First-principles data

HSE06 on r2SCAN+rVV10 geometries gives the 2D heterojunction of monolayer SnSe2 and polar α-In2Se3-structured monolayer Al2Se3 (1x1 on 1x1, misfit strain in the polar layer, difference between its polarization states, P toward SnSe2 minus P away) (remark: not checked against measurements) a change in valence band offset (SnSe2 VBM minus polar-layer VBM) of -1.869 eV, a ΔCBO (SnSe2 CBM − polar-layer CBM) of -1.803 eV and a shift in mean atomic-site electrostatic potential of SnSe2 with respect to that of the polar layer of 1.851 V.